DFT results

| crystal | space group | functional | result |
|---|---|---|---|
| ZrPd₄Zn₃ | R3̄m | r2SCAN meta-GGA | Zr 4d projected DOS at the Fermi level (states/eV per Zr atom) 0.88; Pd 4d projected DOS at the Fermi level (states/eV per Pd atom) 0.24; Zn 3d projected DOS at the Fermi level (states/eV per Zn atom) 0.007 |
| C₉H₁₁AlN₂ | C2/m | r²SCAN+rVV10 | occupation n_2p per C atom 3.0; VBM-referenced center of mass of the occupied C 2p partial DOS -4.42 eV |
| Sr₃Co₂RuO₉ | P1 | HSE06 hybrid DFT | computed minimum direct energy gap 0.93 eV |
| LaMg₉Rh₃ | C2/m | r2SCAN meta-GGA | La 5d projected DOS at the Fermi level (states/eV per La atom) 2.15; La 4f projected DOS at the Fermi level (states/eV per La atom) 0.082; Rh 4d projected DOS at the Fermi level (states/eV per Rh atom) 0.66 |
| Ba3Zr2Se7 | I4/mmm | r²SCAN+rVV10 | nearest-neighbour Zr–Se distance 2.61 Å; nearest-neighbour Ba–Se distance 3.20 Å |
| HfNb₁₁ | Cmmm | r2SCAN meta-GGA | occupation n_5d per Hf atom 2.9; occupied Hf 5d band centre relative to E_F -1.63 eV; occupation n_4d per Nb atom 4.2; occupied Nb 4d band centre relative to E_F -1.65 eV |
| TaNi₂Te₂Se | P2₁/m | r²SCAN+rVV10 | ρλ product along the least favorable axis 232 ×10⁻¹⁶ Ω m² |
| CoSnF₆·6H₂O | P1̄ | r²SCAN+U+rVV10 | electron effective mass at 2° from [111] 0.70 mₑ; m_e* perpendicular to that axis 0.75 mₑ |